With PBE0-D3(BJ)//ωB97X-D3(BJ), we obtain for the gas-phase ion-pair formation e⁻ + SiH2=NH → SiHNH⁺ (rearranged) + H⁻ + e⁻ (parent molecule: silanimine) (remark: not checked against measurements) a minimum energy thermochemically required for the reaction at 0 K of 8.78 eV.